DFT results

We ran DFT-r2SCAN on Y3SnB in Pm-3m (no spin) and found that its atomic volume is 25.3 Å3/atom.
We ran DFT-r2SCAN on the (104) CaNiCuP2 surface in P4/nmm (no spin) and found that its specific surface energy is 0.89 J/m2.